C₆H₄N₄S (Pbcn, No. 60) by r2SCAN+rVV10 => mean Bader charge (C) 0.50 e, mean Bader charge (H) 0.49 e, mean Bader charge (N) -1.32 e, mean Bader charge (S) 0.31 e
La₂Zn₃Ge₆ (lanthanum zinc germanide) (Cmcm, No. 63) by DFT-r2SCAN => shear modulus 51.2 GPa, Young's modulus 126 GPa, Poisson ratio 0.23, density 6.73 g/cm³, hydrostatic bulk modulus 78.0 GPa, universal anisotropy index 0.08
Y4NiAl (F-43m) by DFT-r2SCAN => electrons per atom (filled shells, Y 4d) 2.1, band centre from the Fermi level (filled shells, Y 4d) -1.44 eV, electrons per atom (filled shells, Ni 3d) 8.9, band centre from the Fermi level (filled shells, Ni 3d) -2.10 eV, electrons per atom (filled shells, Al 3p) 2.4, band centre from the Fermi level (filled shells, Al 3p) -2.17 eV
Hf₄InAsN₂ (P-6m2, No. 187) by DFT-r2SCAN => unscreened plasma energy of free electrons 3.37 eV, least unscreened plasma energy over polarisations 2.89 eV, lowest plasmon 16.37 eV, sunlight absorbed by an opaque piece 44 %, daylight through a 10 nm film 24 %, width of hyperbolic range 0.00 eV
NaGeO(PO₄) (C2/c, No. 15) by DFT-r2SCAN => distance to the next valence band 0.12 eV
Ba2NiZn6 (P-3m1) by DFT-r2SCAN => electrons per atom (filled shells, Ba 5p) 6.0, band centre from the Fermi level (filled shells, Ba 5p) -13.83 eV, electrons per atom (filled shells, Ni 3d) 9.1, band centre from the Fermi level (filled shells, Ni 3d) -1.74 eV, electrons per atom (filled shells, Zn 3d) 10, band centre from the Fermi level (filled shells, Zn 3d) -7.39 eV
Ba2Pt2Al (C2/c) by DFT-r2SCAN => permittivity at 633 nm (ε1) -5.3, permittivity at 633 nm (ε2) 14
NaGdCr₂O₈ (sodium gadolinium chromium oxide) (I-4m2, No. 119) by DFT-r2SCAN => other spins edge below the valence band top 0.01 eV, other spins edge above the conduction band bottom 0.08 eV